Calculated properties

Experiment gives SnO2 (P42/mnm) a formation enthalpy of -581 kJ/mol (tetragonal, 293 K). When rutile SnO2 [P42/mnm] (started as Imma) is calculated with PBE, the formation enthalpy is -1.61 eV per atom.
We ran r2SCAN on NbWCN [Pmm2] (-1.5% biaxial strain in the (010) plane) and found that its V/N is 10.5 Å3/atom.
When calcium zinc fluoride (Ca2ZnF6) [Immm] is calculated with PBE (remark: doubtful: it includes the strain energy of another functional's geometry), the formation enthalpy is -3.30 eV per atom.
When MgZnTe2 [R3m] is calculated with PBE0@PBE, the calculated lowest direct band-gap energy E_dir is 2.901 eV.